Relaxed structures from a DFT study of the reaction O-H* + Sb(NMe2)3 → O-Sb(NMe2)2* + HNMe2 (first ligand exchange) on hydroxylated monoclinic HfO2(-111), with 2.3 terminal OH and 2.3 bridging OH per nm²

They can include metastable forms and reference structures, such as a clean host or a free molecule. Learned potentials proposed many of the starting structures, and made any amorphous part.

A slab (C6H30Hf36N3O78Sb), relaxed in r2SCAN+rVV10 with the first 45 atoms held:
154
Lattice="11.8704 0 0 -4.9449 11.0328 0 0 0 30" pbc="T T F"
H 5.751 0.775 6.004
H 0.148 4.439 6
H 6.411 8.122 6.001
O 6.536 0.742 6.556
O 0.933 4.409 6.553
O 7.196 8.091 6.554
H 7.313 2.317 6.789
H 1.708 5.995 6.787
H -3.897 9.674 6.787
O 7.827 3.063 7.194
O 2.221 6.74 7.193
O -3.384 10.418 7.194
O 10.59 0.437 7.717
O 4.985 4.115 7.717
O -0.62 7.793 7.717
O 4.18 0.523 7.891
O -1.425 4.201 7.891
O 4.84 7.878 7.891
O 1.743 1.992 8.309
Hf 9.5 2.307 8.263
O 8.008 5.67 8.308
Hf 3.895 5.984 8.263
O 2.403 9.348 8.307
Hf -1.71 9.662 8.263
Hf 6.26 0.164 8.485
O 8.253 0.694 8.528
Hf 3.756 2.563 8.468
Hf 0.655 3.841 8.484
O 2.648 4.372 8.528
Hf -1.849 6.241 8.467
Hf 6.92 7.519 8.484
O -2.957 8.05 8.527
Hf 4.416 9.918 8.467
Hf 0.508 0.409 8.787
Hf 6.774 4.087 8.787
Hf 1.168 7.764 8.787
O 5.817 2.115 9.188
O 0.213 5.793 9.187
O 6.478 9.47 9.187
O -0.555 2.245 9.378
O 5.71 5.923 9.378
O 0.105 9.6 9.378
O 8.502 3.201 9.729
O 2.897 6.879 9.728
O -2.708 10.556 9.728
O 3.697 2.766 10.433
O -1.905 6.441 10.433
O 4.357 10.111 10.434
O 6.612 0.144 10.784
O 1.009 3.828 10.79
O 7.269 7.506 10.793
O 0.204 0.295 10.936
O 6.469 3.982 10.945
O 0.867 7.653 10.937
Hf 5.492 1.978 11.293
Hf -0.112 5.655 11.297
Hf 6.153 9.329 11.292
Hf -0.268 2.274 11.542
Hf 0.39 9.629 11.54
O 4.225 0.412 11.616
O -1.377 4.09 11.623
Hf 5.992 5.961 11.595
O 4.885 7.768 11.629
O 9.623 1.679 11.665
Hf 8.509 3.496 11.745
O 4.021 5.356 11.69
O -1.589 9.04 11.669
Hf 2.915 7.169 11.757
Hf -2.7 10.851 11.75
Hf 8.361 0.12 11.976
Hf 2.755 3.791 11.985
Hf -2.85 7.477 11.979
O 8.042 5.476 12.346
O 1.769 1.789 12.35
O 2.43 9.142 12.355
O 7.234 1.955 12.493
O 1.641 5.634 12.51
O -3.979 9.306 12.515
O 4.544 2.994 12.844
O -1.049 6.702 12.832
O 5.219 10.359 12.843
O -0.294 2.491 13.572
O 5.984 6.218 13.63
O 0.379 9.884 13.573
O 8.805 3.516 13.909
O -2.407 10.875 13.921
O 3.207 7.213 13.968
O 2.411 3.637 14.076
O -3.17 7.336 14.077
O 3.076 11.03 14.058
Hf 1.464 1.676 14.512
Hf 7.73 5.354 14.482
Hf 2.123 9.037 14.496
O 5.596 1.382 14.741
O -0.021 5.051 14.657
Hf 7.587 1.926 14.791
Hf 4.492 3.197 14.805
Hf 1.977 5.585 14.797
Hf -1.108 6.874 14.795
O 6.259 8.75 14.835
Hf -3.614 9.274 14.803
Hf 5.161 10.593 14.797
O 0.254 0.086 15.025
Hf -1.259 3.466 15.02
O 6.508 3.765 14.981
O 0.9 7.435 15.019
Hf -0.602 10.816 15.033
Hf 4.97 7.196 15.182
O 9.651 1.566 15.413
O 4.032 5.208 15.373
O -1.53 8.92 15.398
O 3.91 9.1 15.538
O 3.26 1.651 15.582
O -2.328 5.331 15.568
O 0.402 2.707 16.085
O 6.789 6.352 16.108
O 1.08 10.069 16.104
H 0.911 3.498 16.455
H 7.323 7.105 16.478
H 1.593 10.829 16.487
O 7.301 1.359 16.736
O 1.596 4.93 16.688
O -3.793 8.647 16.745
H 8.113 1.304 17.247
H -2.933 8.599 17.173
H 2.426 6.873 17.278
H 2.214 4.897 17.447
N 4.543 7.077 17.518
H 3.01 8.512 17.589
C 3.152 7.458 17.836
H 5.302 9.02 17.831
H 3.326 2.703 17.902
Sb 5.13 4.981 17.947
H 7.917 4.546 18.133
H 6.451 7.741 18.212
C 5.404 8.019 18.262
C 3.068 3.113 18.882
H 8.353 6.09 18.877
H 2.93 7.331 18.898
H 1.992 2.955 19.018
N 3.367 4.545 18.953
C 7.845 5.129 19.056
H 5.098 8.075 19.312
N 6.458 5.301 19.451
H 3.597 2.53 19.651
H 8.401 4.596 19.837
C 3.008 5.053 20.266
H 1.929 4.935 20.427
H 3.241 6.112 20.364
H 6.844 7.019 20.633
C 6.335 6.045 20.683
H 5.292 6.222 20.937
H 3.524 4.517 21.076
H 6.788 5.483 21.512

A slab (C6H30Hf36N3O78Sb), relaxed in r2SCAN+rVV10 with the first 45 atoms held:
154
Lattice="11.8704 0 0 -4.9449 11.0328 0 0 0 30" pbc="T T F"
H 5.751 0.775 6.004
H 0.148 4.439 6
H 6.411 8.122 6.001
O 6.536 0.742 6.556
O 0.933 4.409 6.553
O 7.196 8.091 6.554
H 7.313 2.317 6.789
H 1.708 5.995 6.787
H -3.897 9.674 6.787
O 7.827 3.063 7.194
O 2.221 6.74 7.193
O -3.384 10.418 7.194
O 10.59 0.437 7.717
O 4.985 4.115 7.717
O -0.62 7.793 7.717
O 4.18 0.523 7.891
O -1.425 4.201 7.891
O 4.84 7.878 7.891
O 1.743 1.992 8.309
Hf 9.5 2.307 8.263
O 8.008 5.67 8.308
Hf 3.895 5.984 8.263
O 2.403 9.348 8.307
Hf -1.71 9.662 8.263
Hf 6.26 0.164 8.485
O 8.253 0.694 8.528
Hf 3.756 2.563 8.468
Hf 0.655 3.841 8.484
O 2.648 4.372 8.528
Hf -1.849 6.241 8.467
Hf 6.92 7.519 8.484
O -2.957 8.05 8.527
Hf 4.416 9.918 8.467
Hf 0.508 0.409 8.787
Hf 6.774 4.087 8.787
Hf 1.168 7.764 8.787
O 5.817 2.115 9.188
O 0.213 5.793 9.187
O 6.478 9.47 9.187
O -0.555 2.245 9.378
O 5.71 5.923 9.378
O 0.105 9.6 9.378
O 8.502 3.201 9.729
O 2.897 6.879 9.728
O -2.708 10.556 9.728
O 3.697 2.757 10.434
O -1.907 6.444 10.433
O 4.361 10.118 10.434
O 6.609 0.151 10.794
O 1.007 3.822 10.784
O 7.275 7.506 10.789
O 0.206 0.298 10.937
O 6.469 3.972 10.936
O 0.864 7.659 10.945
Hf 5.492 1.974 11.293
Hf -0.113 5.656 11.293
Hf 6.153 9.332 11.296
Hf -0.27 2.274 11.54
Hf 5.997 5.951 11.542
O 4.225 0.413 11.627
O -1.381 4.089 11.615
O 4.888 7.768 11.622
Hf 0.387 9.639 11.597
O 9.621 1.684 11.67
Hf 8.511 3.496 11.75
O 4.018 5.356 11.665
Hf 2.904 7.173 11.745
O -1.584 9.034 11.692
Hf -2.69 10.848 11.757
Hf 8.36 0.12 11.98
Hf 2.755 3.798 11.976
Hf -2.849 7.467 11.984
O 8.034 5.467 12.349
O 2.437 9.152 12.346
O 1.769 1.788 12.354
O 7.23 1.951 12.517
O 1.629 5.632 12.492
O -3.964 9.312 12.512
O 4.557 3.001 12.846
O -1.061 6.671 12.844
O 5.217 10.378 12.833
O -0.281 2.531 13.572
O 5.971 6.172 13.571
O 0.383 9.901 13.631
O 8.804 3.52 13.919
O 3.199 7.192 13.91
O -2.399 10.895 13.964
O 2.414 3.676 14.058
O -3.194 7.314 14.074
O 3.095 11.014 14.077
Hf 1.461 1.683 14.496
Hf 7.729 5.354 14.511
Hf 2.124 9.029 14.483
O -0.01 5.061 14.741
O 6.246 8.729 14.666
O 5.601 1.396 14.846
Hf 7.598 1.92 14.797
Hf 4.5 3.239 14.8
Hf 1.981 5.604 14.793
Hf -1.116 6.877 14.806
Hf -3.627 9.263 14.789
Hf 5.158 10.552 14.795
O 0.243 0.078 15.024
Hf -1.262 3.463 15.032
O 6.519 3.762 15.02
Hf 5.005 7.142 15.022
O 0.9 7.444 14.979
Hf -0.641 10.879 15.181
O 9.684 1.565 15.392
O 4.046 5.243 15.413
O -1.574 8.891 15.365
O 3.245 1.746 15.539
O -2.346 5.329 15.581
O 3.937 9.01 15.565
O 0.418 2.714 16.104
O 6.664 6.377 16.084
O 1.183 10.024 16.116
H 0.932 3.472 16.489
H 7.178 7.166 16.453
H 1.729 10.772 16.473
O 7.44 1.289 16.744
O 1.695 5.033 16.736
O 7.874 8.574 16.68
H 8.305 1.242 17.16
H 2.507 4.981 17.248
H -3.343 8.525 17.401
H -3.168 10.404 17.385
H 2.259 1.063 17.549
N -1.058 10.774 17.504
C 2.482 0.043 17.863
H 5.724 0.777 17.889
H -2.27 6.383 17.948
H 4.261 1.739 18.013
Sb -0.439 8.704 17.962
C 4.692 0.756 18.223
H 2.048 10.541 18.752
C -2.577 6.827 18.899
H 8.199 6.756 18.944
H 2.678 8.896 18.931
H -2.62 11.018 18.942
N -2.151 8.217 18.992
H 4.663 0.587 19.304
C 2.036 9.664 19.394
N 0.674 9.203 19.646
H -2.168 6.209 19.712
H 1.37 7.241 20.189
H -3.614 9.089 20.242
C -2.549 8.822 20.251
H 2.5 9.943 20.348
H -1.964 9.719 20.458
C 0.724 8.058 20.552
H -0.272 7.651 20.723
H -2.392 8.132 21.093
H 1.124 8.38 21.52

A slab (C6H30Hf36N3O78Sb), relaxed in r2SCAN+rVV10 with the first 45 atoms held:
154
Lattice="11.8704 0 0 -4.9449 11.0328 0 0 0 30" pbc="T T F"
H 5.751 0.775 6.004
H 0.148 4.439 6
H 6.411 8.122 6.001
O 6.536 0.742 6.556
O 0.933 4.409 6.553
O 7.196 8.091 6.554
H 7.313 2.317 6.789
H 1.708 5.995 6.787
H -3.897 9.674 6.787
O 7.827 3.063 7.194
O 2.221 6.74 7.193
O -3.384 10.418 7.194
O 10.59 0.437 7.717
O 4.985 4.115 7.717
O -0.62 7.793 7.717
O 4.18 0.523 7.891
O -1.425 4.201 7.891
O 4.84 7.878 7.891
O 1.743 1.992 8.309
Hf 9.5 2.307 8.263
O 8.008 5.67 8.308
Hf 3.895 5.984 8.263
O 2.403 9.348 8.307
Hf -1.71 9.662 8.263
Hf 6.26 0.164 8.485
O 8.253 0.694 8.528
Hf 3.756 2.563 8.468
Hf 0.655 3.841 8.484
O 2.648 4.372 8.528
Hf -1.849 6.241 8.467
Hf 6.92 7.519 8.484
O -2.957 8.05 8.527
Hf 4.416 9.918 8.467
Hf 0.508 0.409 8.787
Hf 6.774 4.087 8.787
Hf 1.168 7.764 8.787
O 5.817 2.115 9.188
O 0.213 5.793 9.187
O 6.478 9.47 9.187
O -0.555 2.245 9.378
O 5.71 5.923 9.378
O 0.105 9.6 9.378
O 8.502 3.201 9.729
O 2.897 6.879 9.728
O -2.708 10.556 9.728
O 3.699 2.764 10.433
O -1.907 6.445 10.435
O 4.363 10.12 10.434
O 6.611 0.149 10.792
O 1.007 3.827 10.784
O 7.278 7.508 10.793
O 0.208 0.297 10.94
O 6.468 3.973 10.935
O 0.862 7.658 10.946
Hf 5.493 1.975 11.293
Hf -0.113 5.656 11.295
Hf 6.153 9.332 11.293
Hf -0.268 2.276 11.542
Hf 5.997 5.952 11.542
O 4.221 0.414 11.611
O -1.381 4.087 11.615
O 4.889 7.768 11.618
Hf 0.386 9.639 11.596
O 9.625 1.677 11.673
Hf 8.512 3.487 11.749
O 4.021 5.36 11.671
Hf 2.904 7.175 11.747
O -1.589 9.036 11.697
Hf -2.688 10.856 11.755
Hf 8.357 0.117 11.981
Hf 2.756 3.8 11.977
Hf -2.845 7.463 11.989
O 1.769 1.799 12.349
O 8.032 5.46 12.347
O 2.44 9.152 12.344
O 7.231 1.949 12.51
O 1.63 5.634 12.496
O -3.969 9.312 12.523
O 4.556 3.003 12.843
O 5.218 10.358 12.842
O -1.065 6.663 12.85
O -0.282 2.526 13.576
O 5.981 6.197 13.575
O 0.393 9.917 13.616
O 8.804 3.51 13.918
O 3.198 7.196 13.914
O -2.401 10.923 13.954
O 2.422 3.678 14.063
O -3.212 7.303 14.082
O 3.097 11.019 14.077
Hf 1.47 1.693 14.5
Hf 7.74 5.341 14.499
Hf 2.114 9.041 14.488
O -0.005 5.053 14.743
Hf -3.599 9.281 14.748
O 5.594 1.399 14.824
Hf 7.589 1.917 14.809
Hf 4.501 3.233 14.799
Hf 1.981 5.605 14.799
Hf -1.118 6.871 14.818
O 6.262 8.743 14.766
Hf 5.155 10.562 14.799
O 0.248 0.083 15.026
Hf -1.261 3.459 15.039
O 6.515 3.768 15.015
Hf 5.001 7.144 15.023
O 0.901 7.44 15.011
O -1.547 8.892 15.234
Hf -0.634 10.864 15.202
O 9.677 1.561 15.411
O 4.057 5.255 15.422
O 3.254 1.745 15.55
O -2.35 5.316 15.577
O 3.929 9.017 15.566
O 0.418 2.71 16.109
O 6.689 6.377 16.103
O 1.16 10.04 16.086
H 0.932 3.468 16.497
H 7.264 7.094 16.454
H 1.686 10.78 16.484
O 1.701 5.017 16.735
O -3.719 8.698 16.73
O 7.385 1.316 16.751
H 8.228 1.279 17.212
H -3.246 10.939 17.15
H 2.503 4.979 17.262
H 7.417 8.99 17.276
H 1.714 7.775 17.515
N -1.16 10.693 17.536
C 2.461 0.244 17.848
H 2.521 1.331 17.774
H 4.893 1.422 17.942
Sb -1.041 8.509 18.074
C 4.77 0.41 18.344
H 2.518 9.142 18.301
H 0.794 10.956 18.335
C 1.91 8.241 18.482
H 8.671 6.794 18.77
H -2.815 11.012 18.853
H 2.514 7.542 19.078
N 0.668 8.521 19.17
H 4.436 0.501 19.384
H 7.516 7.933 19.477
C -3.354 7.487 19.6
N -2.313 8.492 19.644
H 8.5 6.901 20.528
C 0.869 9.025 20.506
H 1.316 10.032 20.526
C -2.52 9.443 20.709
H -3.517 9.909 20.65
H -1.782 10.243 20.686
H 1.552 8.359 21.051
H -0.067 9.05 21.058
H -2.453 8.955 21.693

A slab (C6H30Hf36N3O78Sb), relaxed in r2SCAN+rVV10 with the first 45 atoms held:
154
Lattice="11.8704 0 0 -4.9449 11.0328 0 0 0 30" pbc="T T F"
H 5.751 0.775 6.004
H 0.148 4.439 6
H 6.411 8.122 6.001
O 6.536 0.742 6.556
O 0.933 4.409 6.553
O 7.196 8.091 6.554
H 7.313 2.317 6.789
H 1.708 5.995 6.787
H -3.897 9.674 6.787
O 7.827 3.063 7.194
O 2.221 6.74 7.193
O -3.384 10.418 7.194
O 10.59 0.437 7.717
O 4.985 4.115 7.717
O -0.62 7.793 7.717
O 4.18 0.523 7.891
O -1.425 4.201 7.891
O 4.84 7.878 7.891
O 1.743 1.992 8.309
Hf 9.5 2.307 8.263
O 8.008 5.67 8.308
Hf 3.895 5.984 8.263
O 2.403 9.348 8.307
Hf -1.71 9.662 8.263
Hf 6.26 0.164 8.485
O 8.253 0.694 8.528
Hf 3.756 2.563 8.468
Hf 0.655 3.841 8.484
O 2.648 4.372 8.528
Hf -1.849 6.241 8.467
Hf 6.92 7.519 8.484
O -2.957 8.05 8.527
Hf 4.416 9.918 8.467
Hf 0.508 0.409 8.787
Hf 6.774 4.087 8.787
Hf 1.168 7.764 8.787
O 5.817 2.116 9.188
O 0.213 5.793 9.187
O 6.478 9.47 9.187
O -0.556 2.245 9.378
O 5.71 5.923 9.378
O 0.104 9.6 9.378
O 8.502 3.201 9.728
O 2.897 6.879 9.728
O -2.708 10.556 9.728
O 3.697 2.766 10.434
O -1.905 6.441 10.433
O 4.357 10.111 10.434
O 6.612 0.144 10.784
O 1.009 3.827 10.79
O 7.269 7.506 10.793
O 0.204 0.295 10.936
O 6.469 3.982 10.945
O 0.867 7.653 10.937
Hf 5.491 1.978 11.293
Hf -0.112 5.655 11.297
Hf 6.153 9.329 11.292
Hf -0.269 2.273 11.543
Hf 0.39 9.629 11.541
O 4.225 0.411 11.617
O -1.377 4.09 11.623
Hf 5.992 5.961 11.595
O 4.885 7.768 11.628
O 9.623 1.679 11.664
Hf 8.509 3.496 11.745
O 4.021 5.356 11.69
O -1.589 9.04 11.669
Hf 2.915 7.17 11.757
Hf -2.7 10.85 11.75
Hf 8.36 0.12 11.976
Hf 2.755 3.79 11.986
Hf -2.85 7.477 11.979
O 8.042 5.476 12.345
O 1.769 1.789 12.35
O 2.43 9.143 12.355
O 7.234 1.955 12.492
O 1.641 5.635 12.511
O -3.979 9.306 12.515
O 4.544 2.993 12.844
O -1.05 6.702 12.832
O 5.218 10.359 12.843
O -0.295 2.489 13.572
O 5.985 6.218 13.629
O 0.379 9.883 13.573
O 8.804 3.515 13.909
O -2.408 10.875 13.921
O 3.206 7.215 13.967
O 2.41 3.636 14.076
O -3.17 7.336 14.077
O 3.076 11.03 14.058
Hf 1.464 1.676 14.512
Hf 7.729 5.354 14.482
Hf 2.123 9.037 14.496
O 5.595 1.381 14.74
O -0.022 5.05 14.656
Hf 7.587 1.925 14.792
Hf 4.491 3.196 14.806
Hf 1.976 5.585 14.795
Hf -1.109 6.875 14.795
O 6.259 8.749 14.834
Hf -3.614 9.274 14.804
Hf 5.16 10.593 14.797
O 0.253 0.085 15.025
Hf -1.26 3.466 15.02
O 6.507 3.765 14.979
O 0.9 7.435 15.018
Hf -0.602 10.816 15.033
Hf 4.97 7.196 15.182
O 9.651 1.565 15.413
O 4.03 5.21 15.366
O -1.531 8.92 15.399
O 3.91 9.1 15.54
O 3.26 1.651 15.583
O -2.329 5.331 15.568
O 0.402 2.707 16.086
O 6.787 6.348 16.107
O 1.08 10.068 16.104
H 0.91 3.498 16.455
H 7.32 7.1 16.48
H 1.593 10.827 16.488
O 7.3 1.362 16.737
O 1.595 4.931 16.688
O -3.797 8.646 16.745
H -2.939 8.599 17.177
H 8.11 1.307 17.251
H 2.426 6.889 17.255
H 2.208 4.905 17.449
N 4.543 7.068 17.516
H 3.025 8.515 17.602
C 3.154 7.457 17.83
H 5.319 9.003 17.845
H 3.277 2.709 17.923
Sb 5.117 4.964 17.938
H 7.896 4.481 18.08
H 6.453 7.71 18.226
C 5.408 7.998 18.271
H 8.363 6.027 18.801
C 3.038 3.126 18.905
H 2.918 7.31 18.887
N 3.363 4.553 18.966
C 7.85 5.072 18.998
H 1.961 2.988 19.055
H 5.097 8.051 19.319
N 6.474 5.26 19.422
H 3.566 2.536 19.668
H 8.418 4.541 19.773
C 3.03 5.074 20.28
H 3.293 6.127 20.372
H 1.949 4.987 20.452
H 6.894 6.979 20.593
C 6.384 6.006 20.657
H 5.348 6.186 20.937
H 3.539 4.528 21.088
H 6.857 5.442 21.473

A slab (C4H23Hf36N2O78Sb), relaxed in r2SCAN+rVV10 with the first 45 atoms held:
144
Lattice="11.8704 0 0 -4.9449 11.0328 0 0 0 30" pbc="T T F"
H 5.751 0.775 6.004
H 0.148 4.439 6
H 6.411 8.122 6.001
O 6.536 0.742 6.556
O 0.933 4.409 6.553
O 7.196 8.091 6.554
H 7.313 2.317 6.789
H 1.708 5.995 6.787
H -3.897 9.674 6.787
O 7.827 3.063 7.194
O 2.221 6.74 7.193
O -3.384 10.418 7.194
O 10.59 0.437 7.717
O 4.985 4.115 7.717
O -0.62 7.793 7.717
O 4.18 0.523 7.891
O -1.425 4.201 7.891
O 4.84 7.878 7.891
O 1.743 1.992 8.309
Hf 9.5 2.307 8.263
O 8.008 5.67 8.308
Hf 3.895 5.984 8.263
O 2.403 9.348 8.307
Hf -1.71 9.662 8.263
Hf 6.26 0.164 8.485
O 8.253 0.694 8.528
Hf 3.756 2.563 8.468
Hf 0.655 3.841 8.484
O 2.648 4.372 8.528
Hf -1.849 6.241 8.467
Hf 6.92 7.519 8.484
O -2.957 8.05 8.527
Hf 4.416 9.918 8.467
Hf 0.508 0.409 8.787
Hf 6.774 4.087 8.787
Hf 1.168 7.764 8.787
O 5.817 2.115 9.188
O 0.213 5.793 9.187
O 6.478 9.47 9.187
O -0.555 2.245 9.378
O 5.71 5.923 9.378
O 0.105 9.6 9.378
O 8.502 3.201 9.729
O 2.897 6.879 9.728
O -2.708 10.556 9.728
O 3.696 2.751 10.429
O -1.91 6.451 10.44
O 4.361 10.118 10.433
O 6.606 0.144 10.79
O 1.006 3.823 10.788
O 7.286 7.506 10.802
O 0.207 0.291 10.939
O 6.475 3.982 10.936
O 0.865 7.663 10.946
Hf 5.494 1.971 11.287
Hf -0.13 5.669 11.318
Hf 6.159 9.328 11.294
Hf -0.269 2.274 11.53
Hf 6.002 5.964 11.538
O 4.224 0.412 11.637
O -1.385 4.083 11.605
O 4.885 7.773 11.606
Hf 0.384 9.636 11.605
O 9.623 1.677 11.665
Hf 8.511 3.49 11.748
O 4.02 5.367 11.663
Hf 2.901 7.183 11.743
O -1.586 9.03 11.688
Hf -2.688 10.837 11.754
Hf 8.359 0.119 11.974
Hf 2.758 3.807 11.955
Hf -2.814 7.451 12.026
O 1.776 1.776 12.349
O 8.039 5.47 12.367
O 2.422 9.163 12.357
O 7.226 1.945 12.5
O 1.632 5.639 12.498
O -3.967 9.304 12.529
O 4.565 3.021 12.82
O 5.207 10.356 12.841
O -1.058 6.644 12.883
O -0.28 2.536 13.557
O 5.986 6.227 13.569
O 0.332 9.863 13.647
O 8.797 3.485 13.894
O 3.21 7.203 13.898
O 2.421 3.684 14.026
O -2.385 10.862 13.987
O -3.144 7.344 14.146
O 3.089 11.028 14.075
Hf 1.466 1.691 14.475
Hf 7.731 5.349 14.491
Hf 2.097 9.042 14.488
O 6.25 8.755 14.737
O 5.594 1.423 14.796
Hf 7.592 1.928 14.797
Hf 4.504 3.26 14.767
O 0.001 5.041 14.794
Hf 1.989 5.6 14.765
Hf -3.656 9.295 14.778
Hf 5.134 10.567 14.8
O 0.226 0.104 14.984
Hf -1.267 3.435 15.027
O 6.517 3.785 14.999
Hf -1.098 6.823 14.967
Hf 4.99 7.158 15.022
O 0.927 7.428 14.988
Hf -0.625 10.927 15.211
O 9.664 1.56 15.419
O 4.065 5.266 15.396
O 3.254 1.781 15.495
O 9.491 5.243 15.538
O -1.547 8.915 15.59
O 3.921 9.016 15.563
O 0.419 2.684 16.085
O 6.679 6.396 16.099
O 1.174 10.093 16.081
H 0.958 3.441 16.456
H 7.185 7.141 16.495
H 1.698 10.834 16.484
O 1.787 4.879 16.689
O -3.832 8.766 16.745
O 7.345 1.367 16.75
H 2.635 4.797 17.135
H 1.609 0.482 17.191
H 8.169 1.33 17.244
N -0.902 6.919 17.289
H 0.746 8.262 17.326
N -1.319 10.853 17.447
Sb -2.126 8.758 17.706
H -2.376 5.503 17.837
C 2.456 0.615 17.865
H 2.699 1.679 17.892
H 1.104 6.607 17.858
C 0.363 7.407 17.883
H -0.692 4.98 18.083
C -1.385 5.829 18.145
H 0.566 10.401 18.311
H 5.035 1.065 18.422
C 4.667 0.035 18.468
H 2.128 0.315 18.872
H 0.214 7.7 18.935
H -1.422 6.142 19.198
H -0.681 10.894 19.475

A slab (C4H23Hf36N2O78Sb), relaxed in r2SCAN+rVV10 with the first 45 atoms held:
144
Lattice="11.8704 0 0 -4.9449 11.0328 0 0 0 30" pbc="T T F"
H 5.751 0.775 6.004
H 0.148 4.439 6
H 6.411 8.122 6.001
O 6.536 0.742 6.556
O 0.933 4.409 6.553
O 7.196 8.091 6.554
H 7.313 2.317 6.789
H 1.708 5.995 6.787
H -3.897 9.674 6.787
O 7.827 3.063 7.194
O 2.221 6.74 7.193
O -3.384 10.418 7.194
O 10.59 0.437 7.717
O 4.985 4.115 7.717
O -0.62 7.793 7.717
O 4.18 0.523 7.891
O -1.425 4.201 7.891
O 4.84 7.878 7.891
O 1.743 1.992 8.309
Hf 9.5 2.307 8.263
O 8.008 5.67 8.308
Hf 3.895 5.984 8.263
O 2.403 9.348 8.307
Hf -1.71 9.662 8.263
Hf 6.26 0.164 8.485
O 8.253 0.694 8.528
Hf 3.756 2.563 8.468
Hf 0.655 3.841 8.484
O 2.648 4.372 8.528
Hf -1.849 6.241 8.467
Hf 6.92 7.519 8.484
O -2.957 8.05 8.527
Hf 4.416 9.918 8.467
Hf 0.508 0.409 8.787
Hf 6.774 4.087 8.787
Hf 1.168 7.764 8.787
O 5.817 2.115 9.188
O 0.213 5.793 9.187
O 6.478 9.47 9.187
O -0.555 2.245 9.378
O 5.71 5.923 9.378
O 0.105 9.6 9.378
O 8.502 3.201 9.729
O 2.897 6.879 9.728
O -2.708 10.556 9.728
O 3.696 2.75 10.428
O -1.909 6.454 10.439
O 4.361 10.122 10.434
O 6.608 0.143 10.792
O 1.006 3.823 10.786
O 7.286 7.508 10.803
O 0.205 0.291 10.94
O 6.476 3.982 10.937
O 0.866 7.664 10.946
Hf 5.497 1.969 11.285
Hf -0.13 5.669 11.318
Hf 6.157 9.33 11.295
Hf -0.27 2.275 11.53
Hf 6.003 5.965 11.538
O 4.226 0.411 11.637
O -1.387 4.084 11.598
O 4.884 7.773 11.603
Hf 0.384 9.636 11.606
O 9.623 1.678 11.672
Hf 8.511 3.491 11.748
O 4.021 5.365 11.663
Hf 2.902 7.18 11.741
O -1.585 9.031 11.691
Hf -2.688 10.837 11.754
Hf 8.358 0.121 11.982
Hf 2.756 3.806 11.951
Hf -2.814 7.452 12.026
O 1.778 1.775 12.347
O 8.039 5.474 12.365
O 2.423 9.161 12.357
O 7.225 1.946 12.503
O 1.631 5.639 12.496
O -3.967 9.305 12.53
O 4.565 3.015 12.816
O 5.2 10.35 12.845
O -1.057 6.642 12.883
O -0.267 2.557 13.553
O 5.988 6.231 13.568
O 0.337 9.867 13.653
O 8.796 3.499 13.896
O 3.212 7.199 13.895
O 2.424 3.687 14.022
O -2.378 10.862 13.987
O -3.138 7.348 14.148
O 3.075 11.021 14.088
Hf 1.465 1.693 14.472
Hf 7.733 5.352 14.491
Hf 2.106 9.034 14.482
O 6.256 8.75 14.742
O 5.598 1.43 14.828
Hf 7.614 1.935 14.809
Hf 4.503 3.264 14.757
O 0.003 5.042 14.796
Hf 1.989 5.599 14.765
Hf -3.656 9.295 14.779
Hf 5.133 10.565 14.805
O 0.231 0.102 14.977
Hf -1.267 3.433 15.031
O 6.514 3.79 14.991
Hf -1.095 6.82 14.967
Hf 4.993 7.156 15.025
O 0.929 7.428 14.989
Hf -0.623 10.934 15.207
O 9.683 1.543 15.349
O 4.066 5.264 15.398
O 3.253 1.785 15.49
O 9.494 5.246 15.539
O -1.536 8.922 15.601
O 3.92 9.005 15.563
O 0.42 2.682 16.084
O 6.679 6.393 16.103
O 1.191 10.09 16.092
H 0.958 3.437 16.457
H 7.187 7.137 16.498
H 1.756 10.778 16.497
O 1.789 4.876 16.689
O -3.824 8.756 16.746
O 7.476 1.563 16.795
H 2.638 4.796 17.132
H 1.611 0.47 17.181
H 6.678 1.829 17.257
N -0.904 6.916 17.292
H 0.751 8.251 17.334
N -1.306 10.877 17.448
Sb -2.114 8.759 17.697
H -2.387 5.507 17.838
C 2.453 0.617 17.861
H 2.674 1.686 17.89
H 1.099 6.594 17.864
C 0.362 7.398 17.889
H -0.708 4.974 18.086
C -1.395 5.828 18.146
H 0.603 10.499 18.296
C 4.655 0.056 18.487
H 4.931 1.118 18.536
H 2.123 0.309 18.865
H 0.213 7.69 18.941
H -1.43 6.141 19.2
H -0.679 10.82 19.48
